r2SCAN molecular dynamics predicts that the Si recoil in silicon nitride (β-Si3N4 structure, bonded to 4 N, 182-atom cell at 0 K, kicked along [-0.54 0.06 0.49 -1], 34° from pointing at a bonded neighbour, on a line that passes 0.3 Å from the Si atom 3.0 Å ahead, one trajectory after a recoil of 97.2 eV) has a ΔE_pot at 412.7 fs (relative to the pristine crystal) of 31.91 eV.

r²SCAN predicts that Ti substituting for W at the coincidence interface of tetragonal WSi2(110) with Ti-terminated TiN(111) (one solute atom per 0.71 nm², matched at 4:9 surface cells, rotated by 0.2°, TiN strained by 1.2% and 0.4%) (remark: not checked against measurements; an idealized interface, with no sites tried inside the TiN) has a solute binding energy at the most stable site relative to a substitutional site in bulk WSi2, negative if bound of -0.11 eV.